Calculated properties

According to PET-MAD-S 1.6 (machine-learned potential), Sn6CO2 in P-31m, #162 (remark: doubtful: it relaxed to a cell whose proportions differ from the given one's by over 8%; without LO-TO splitting) has a highest optical phonon frequency at Γ of 258 cm-1.
According to HSE06 hybrid DFT, Rh7In in Fm-3m (remark: without LO-TO splitting) has a highest optical phonon frequency at Γ of 260 cm-1.
At the r²SCAN+D3(BJ) level, tribromofluoromethane (CBr3F) in Pnma, #62 (at a pressure of 1.5 GPa) (remark: without LO-TO splitting) shows a highest optical phonon frequency at Γ of 1061 cm-1.
According to PET-OMat-S (machine-learned potential), Mn3FePd4 in P2/m, #10 (remark: without LO-TO splitting) has a highest optical phonon frequency at Γ of 228 cm-1.